compound; symmetry; system; method; remark; surface formation energy [J/m²]
tetragonal B2CNi2Y(100) surface; I4/mmm; thickness t = 3.5 Å; PET-OMat-S (machine-learned potential); -; 2.0
Rb2Si2Se5; C2/c; (010) surface, 8.0 Å film; HSE; doubtful: it includes the strain energy of another functional's geometry; 0.1
tetragonal GaO(001) surface; P41212; thickness t = 9.0 Å; vdW-DF; doubtful: it includes the strain energy of another functional's geometry; 1.5
tetragonal NiTi2(101) surface; I4/mmm; thickness t = 14.2 Å; MS1; doubtful: it includes the strain energy of another functional's geometry; 2.4
hexagonal AlFe3Y2(10-10) surface; P63/mmc; thickness t = 8.9 Å; MACE-MPA-0 (machine-learned potential); -; 1.2
tetragonal Co3Ir4Ru(110) surface; P4/mmm; thickness t = 5.6 Å; vdW-DF-cx; doubtful: it includes the strain energy of another functional's geometry; 3.8
orthorhombic Co5TaTi6(001) surface; Immm; thickness t = 18.9 Å; PET-OMat-S (machine-learned potential); -; 1.8
hexagonal Ge2Mg4PdPt(11-20) surface; P-6m2; thickness t = 10.9 Å; r²SCAN; -; 0.9
orthorhombic Ge2NiRuTi2(110) surface; Pmn21; thickness t = 9.7 Å; optPBE-vdW; doubtful: it includes the strain energy of another functional's geometry; 1.9
MnFeNiGa; F-43m; (110) surface, 4.0 Å film; PBEsol+SOC; -; 2.2
Y3PdZn3Si2; P-62m; (10-10) surface, 11.7 Å film; DFT-LDA; doubtful: it includes the strain energy of another functional's geometry; 1.6
hexagonal As2AuTi6(10-10) surface; P-62m; thickness t = 12.1 Å; PET-MAD-S 1.6 (machine-learned potential); -; 1.9
monoclinic CuNi3Sn3(010) surface; Cm; thickness t = 4.0 Å; HSE; doubtful: it includes the strain energy of another functional's geometry; 1.1
monoclinic InMoO4(001) surface; P21/c; thickness t = 7.3 Å; PET-OMat-S (machine-learned potential); -; 0.7
FrVTe2; C2/c; (001) surface, 11.3 Å film; r²SCAN; -; 0.4
trigonal Al5N6Sc(10-10) surface; P31m; thickness t = 4.8 Å; HSE; -; 2.4